| formula | space group | theory | E_form [eV per atom] |
|---|---|---|---|
| MoN4Sc2 | P6_3mc | DFT-r2SCAN | -1.3 |